Simulation summary

Formula, Space group, Case, Functional, Remark, Result
Al₆C₃N₂, R-3m, "titanium-for-aluminum substitution (next to 1 N), 1/24 substitution", r2SCAN0, "doubtful: a hybrid seldom loses a moment, so this one has probably kept a false state from its start", calculated HOMO-LUMO gap 0.000 eV; total magnetic moment per cell 0.000 μ_B; max. atomic spin moment ms 0.000 μ_B
In2Ga5PAs6, R3m, -, MS-PBEl, -, calculated HOMO-LUMO gap 0.119 eV
In2S3, R-3c, "Ag substituting for In, 1 in 16", hybrid DFT (HSE06), -, calculated HOMO-LUMO gap 0.791 eV; total magnetic moment per cell 2 μ_B; max. atomic spin moment ms 0.384 μ_B
Sr4RuGaO8, Cmmm, "neutral Sr interstitial, 28-atom cell", PBE0-1/3, not the ground state, calculated HOMO-LUMO gap 3.548 eV; total magnetic moment per cell 4 μ_B; max. atomic spin moment ms 1.300 μ_B
potassium gold(III) chloride, P2₁/c, -, hybrid DFT (HSE06), -, calculated HOMO-LUMO gap 2.890 eV
Sn₂SSe₃, P1, "arsenic-for-selenium substitution (site 5 of 6), 1/12 substitution", HSE06+D3(BJ), -, calculated HOMO-LUMO gap 0.000 eV
In₆N₂PAs₃, P1, "neutral phosphorus-on-arsenic antisite (site 2 of 3), calculated in a cell of 24 atoms", hybrid DFT (HSE06), -, calculated HOMO-LUMO gap 0.048 eV
yttrium monoaluminate, R-3c, "titanium-for-yttrium substitution, 1/8 substitution", hybrid DFT (HSE06), -, calculated HOMO-LUMO gap 3.050 eV; total magnetic moment per cell 1 μ_B; max. atomic spin moment ms 0.905 μ_B
Ba₂AgO₆I, R-3, "neutral silver-on-iodine antisite, calculated in a cell of 40 atoms", DD-RSH-CAM, "doubtful: the moment doesn't fit the electron count, so bands are partly filled on this k-mesh", calculated HOMO-LUMO gap 0.000 eV; total magnetic moment per cell 1 μ_B; max. atomic spin moment ms 0.227 μ_B
TaNbP2, Pc, -, hybrid DFT (HSE06), -, calculated HOMO-LUMO gap 0.044 eV
Ca₇CuPt₂O₁₂, C2, "chlorine-for-oxygen substitution (site 3 of 6), 1/24 substitution", DSH, -, calculated HOMO-LUMO gap 3.950 eV; total magnetic moment per cell 1 μ_B; max. atomic spin moment ms 0.859 μ_B
Ga₈PAs₅Sb₂, Pmm2, "bismuth-for-arsenic substitution (site 2 of 3), 1/10 substitution", DFT (PBEsol), -, calculated HOMO-LUMO gap 0.000 eV
Nb₃Ni₅Sb₅, C2, "neutral nickel-on-niobium antisite (site 2 of 2), calculated in a cell of 26 atoms", DFT-LDA, -, calculated HOMO-LUMO gap 0.000 eV
Ge13SiC2, P1, "Sb substituting for Ge (site 2 of 13), 1 in 26", hybrid DFT (HSE06), -, calculated HOMO-LUMO gap 0.000 eV
In₂NP, P3m1, "sulfur-for-nitrogen substitution (site 2 of 4), 1/12 substitution", vdW-DF-C09, -, calculated HOMO-LUMO gap 0.000 eV
Zn₂VO₄, Imma, "lithium-for-zinc substitution (4-fold site), 1/8 substitution", HISS, -, calculated HOMO-LUMO gap 1.496 eV; total magnetic moment per cell 3 μ_B; max. atomic spin moment ms 0.827 μ_B
LiZrPdAl, F-43m, "beryllium-for-lithium substitution, 1/8 substitution", TASK, -, calculated HOMO-LUMO gap 0.000 eV
Sb2AsSe2, C2/m, "P substituting for Sb (3-fold site), 1 in 12", r2SCAN+D3(BJ), -, calculated HOMO-LUMO gap 0.193 eV
ZrSnS₂Se₂, P-1, "gallium-for-tin substitution, 1/4 substitution", HSE06+D3(BJ), -, calculated HOMO-LUMO gap 0.000 eV
ZrSn₃S₈, P3m1, "niobium-for-tin substitution (site 1 of 3), 1/9 substitution", N12-SX, -, calculated HOMO-LUMO gap 0.000 eV
Cd₇SnS₂Se₆, P1, "neutral missing cadmium atom (site 5 of 7), calculated in a cell of 32 atoms", hybrid DFT (HSE06), -, calculated HOMO-LUMO gap 0.000 eV
MgIn₂SnAs₄, I-42m, -, DFT-LDA, -, calculated HOMO-LUMO gap 0.000 eV
In₄P₃Sb, P1, "germanium-for-antimony substitution, 1/4 substitution", r2SCAN+D3(BJ), -, calculated HOMO-LUMO gap 0.000 eV
Li₂PdBr₆, P-31m, "neutral lithium-on-bromine antisite, calculated in a cell of 27 atoms", HISS, -, calculated HOMO-LUMO gap 1.741 eV